Simulation summary

formula; symmetry; theory; WF [eV]; observed
germanium (112); I4_1/a; r²SCAN; 4.75; Ge (Fd-3m): work function = 4.8 eV (in vacuum)